Computed values

crystal & symmetry & case & method & remark & result \\
\hline
SiS2 & - & freestanding sheet & PBE+SOC & - & direction-averaged hole mass mh (harmonic mean) 0.616 m_e \\
MgHf2O5 & No. 63 & (010)-plane biaxial strain: +1%, cell clamped out of plane & PBEsol & doubtful & direction-averaged hole mass mh (harmonic mean) 1.017 m_e; E_strain 2.580 meV/atom \\
Mg2CdZn5S8 & No. 160 & - & LAK & - & direction-averaged hole mass mh (harmonic mean) 0.748 m_e \\
A-Gd2O3 & - & biaxially strained by +1% in the (0001) plane & PBEsol & doubtful & direction-averaged hole mass mh (harmonic mean) 1.000 m_e \\
Rb4ZnHgCl8 & Pm & on the lattice of Cs4ZnHgCl8 & vdW-DF-cx & doubtful & direction-averaged hole mass mh (harmonic mean) 1.258 m_e \\
Sc5In2N7 & No. 12 & biaxially strained by -0.75% in the (001) plane & PW91 & doubtful & direction-averaged hole mass mh (harmonic mean) 0.481 m_e \\
tetragonal BaTiO3 & - & (100)-plane biaxial strain: +3%, cell clamped out of plane & LAK & - & direction-averaged hole mass mh (harmonic mean) 1.317 m_e; E_strain 17.74 meV/atom; avg. in-plane stress (+ = tension) 6.962 GPa \\
MnZnC2O6 & No. 148 & - & r2SCAN & doubtful & direction-averaged hole mass mh (harmonic mean) 3.532 m_e \\
B2NP & P-6m2 & - & LDA & - & direction-averaged hole mass mh (harmonic mean) 0.097 m_e \\
KLaHf2O6 & No. 25 & - & PBE & doubtful & direction-averaged hole mass mh (harmonic mean) 2.180 m_e \\
Cd3S2Se & No. 8 & - & r2SCAN & - & direction-averaged hole mass mh (harmonic mean) 0.369 m_e \\
MgSiO3 & No. 161 & (0001)-plane biaxial strain: +2.4%, cell clamped out of plane & RPBE & - & direction-averaged hole mass mh (harmonic mean) 1.937 m_e \\
ScGaAl2N4 & No. 123 & - & SCAN & - & direction-averaged hole mass mh (harmonic mean) 0.354 m_e \\
Ti2Si3C5 & R3m & -2.4% biaxial strain in the (0001) plane & rSCAN & - & direction-averaged hole mass mh (harmonic mean) 0.733 m_e \\
AlPb2TaO6 & Pmm2 & on the lattice of ScPb2TaO6 & r2SCAN & doubtful & direction-averaged hole mass mh (harmonic mean) 0.733 m_e \\
ZrHfO4 & No. 11 & - & PBE & doubtful & direction-averaged hole mass mh (harmonic mean) 1.239 m_e \\